Calculated properties

DFT-r2SCAN run on tetragonal (P42/nmc) phase of HfO2 doped with Al on 6.25% of cation sites, with 1.56% of the O sites vacant for charge compensation, εxx = εyy = 0% referred to the polar phase's (111) plane, this phase's own lowest-energy orientation, one SQS realization, Hf30Al2O63 (remark: the same calculation in r2SCAN+rVV10 missed its lab check; the tetragonal cell is distorted, and is tetragonal only on average) finished: film energy relative to the polar orthorhombic phase (Pca2_1) film = 20.6 meV per formula unit
DFT-PBEsol run on Hf0.5Zr0.5O2 + 6.25 at.% La (cation basis), orthorhombic Pbca, antipolar, with 1.56% of O sites empty to balance the dopant charge, εxx = εyy = 0% referred to the polar phase's (001) plane, this phase's own lowest-energy orientation, one SQS realization, Hf15Zr15La2O63 (remark: not checked against measurements) finished: film energy relative to the polar orthorhombic phase (Pca2_1) film = -6.2 meV per formula unit